DFT results

Formula	Space group	System	Method	Remark	Largest spin moment on one atom [μB]
Tl₄GeSnF₁₂	P3̄m1	neutral V_F defect (next to 1 Sn), 36-atom supercell	LDA	doubtful	0.094
rutile MoO2	P42/mnm	(001) surface, 4.7 Å film	PBEsol	doubtful	0.000